Computed values

Formula  Space group  System  Theory  Computed band-gap energy [eV]
Pb4Nb2O9 (lead niobium oxide)  P6_3/m  at the lattice parameters of Ba4Nb2O9  HSE06 hybrid DFT  3.64